Simulation summary

compound, space group, system, method, remark, result
monoclinic hafnium oxide, -, "point defect N_{O}, 3-fold Hf-coordinated O site, mean distance 2.08 Å, total magnetic moment 0 μB for q = +5 and 1 μB for q = +4", HSE, "it has rearranged away from the named sites; an unsure charge correction; the host also self-traps holes; such barriers missed their lab check, and real ones can be far lower", "classical barrier to hole trapping by the defect in charge state +4, from configuration-coordinate curves 0.14 eV; Eb (Marcus), hole capture, q = +4 0.13 eV"
4H-silicon carbide, P6_3mc, "point defect S_{C}, hexagonal C site, spin moment 1 μB in charge state +1 and 0 μB in charge state 0", HISS, "from an extrapolated curve; such barriers missed their lab check, and real ones can be far lower", "height of the crossing point above the initial-state minimum in the configuration coordinate diagram, electron capture at q = +1 0.00 eV"
monoclinic zirconia, -, "point defect Hg_{Zr}, total magnetic moment 0 μB for q = 0 and 1 μB for q = -1, metastable configuration at q = 0", DD-r2SCAN, "a lower electronic state was found; one charge is never the lowest (negative U); the host also self-traps holes; such barriers missed their lab check, and real ones can be far lower", "classical barrier to hole trapping by the defect in charge state -1, from configuration-coordinate curves 0.00 eV; Eb (Marcus), hole capture, q = -1 0.00 eV"
α-gallium nitride, -, "point defect Vac_{Ga}, M_tot = 1 μ_B at q = -2, M_tot = 0 μ_B at q = -3", r²SCAN, "such barriers missed their lab check, and real ones can be far lower", "height of the crossing point above the initial-state minimum in the configuration coordinate diagram, electron capture at q = -2 0.01 eV; Marcus barrier for electron capture in charge state -2 0.03 eV; Eb (Marcus), hole capture, q = -3 1.09 eV"
diamond cubic silicon, Fd-3m, "point defect B_{i}, M_tot = 0 μ_B at q = +1, M_tot = 1 μ_B at q = 0", DD-r2SCAN, "one charge is never the lowest (negative U); the carrier changes its orbital on the way; from an extrapolated curve; such barriers missed their lab check, and real ones can be far lower", "height of the crossing point above the initial-state minimum in the configuration coordinate diagram, electron capture at q = +1 0.12 eV; Marcus barrier for electron capture in charge state +1 0.07 eV; Eb (Marcus), hole capture, q = 0 0.02 eV"
α-quartz silica, -, "point defect Ga_{Si}, total magnetic moment 2 μB for q = +1 and 1 μB for q = 0, metastable configuration at q = 0", DD-r2SCAN, "from an extrapolated curve; such barriers missed their lab check, and real ones can be far lower", "classical barrier to hole trapping by the defect in charge state 0, from configuration-coordinate curves 0.03 eV"
alpha-alumina, -, "point defect Vac_{O}, M_tot = 0 μ_B at q = 0, M_tot = 1 μ_B at q = -1", DD-r2SCAN, "one charge is never the lowest (negative U); from an extrapolated curve; such barriers missed their lab check, and real ones can be far lower", "height of the crossing point above the initial-state minimum in the configuration coordinate diagram, electron capture at q = 0 0.07 eV; Marcus barrier for electron capture in charge state 0 0.08 eV"
monoclinic IGZO (InGaZnO4), P2/m, "nearest-neighbor N_{O}–Vac_{O} pair, ordered-cation model, O site with local environment Ga×2, Zn×2, mean 1.99 Å, and O site with local environment Ga×2, Zn×2, mean 2.03 Å, N↑ − N↓ equivalent to 1 μB at q = 0 and 0 μB at q = -1", HSE, "one charge is never the lowest (negative U); such barriers missed their lab check, and real ones can be far lower", "height of the crossing point above the initial-state minimum in the configuration coordinate diagram, electron capture at q = 0 0.16 eV; Marcus barrier for electron capture in charge state 0 0.15 eV; Eb (Marcus), hole capture, q = -1 0.80 eV"
beta-silicon nitride, -, "point defect Ir_{i}, M_tot = 1 μ_B at q = +2, M_tot = 2 μ_B at q = +1", DD-r2SCAN, "the carrier changes its orbital on the way; from an extrapolated curve; such barriers missed their lab check, and real ones can be far lower", "classical barrier to hole trapping by the defect in charge state +1, from configuration-coordinate curves 0.10 eV"
monoclinic gallium oxide, -, "point defect Li_{Ga}, Ga site surrounded by 6 O atoms averaging 2.00 Å away, m_tot(q = -1) = 1 μB, m_tot(q = -2) = 0 μB, q = -1 not in its ground-state configuration", HISS, "such barriers missed their lab check, and real ones can be far lower", "height of the crossing point above the initial-state minimum in the configuration coordinate diagram, electron capture at q = -1 0.68 eV; Marcus barrier for electron capture in charge state -1 0.85 eV"
bixbyite indium oxide, -, "point defect S_{O}, M_tot = 0 μ_B at q = +6, M_tot = 1 μ_B at q = +5", DD-r2SCAN, "it has rearranged away from the named sites; the same atoms are lower as another defect; a lower electronic state was found; one charge is never the lowest (negative U); an unsure charge correction; one vibration describes it poorly; the host also self-traps holes; such barriers missed their lab check, and real ones can be far lower", "classical barrier to hole trapping by the defect in charge state +5, from configuration-coordinate curves 0.49 eV"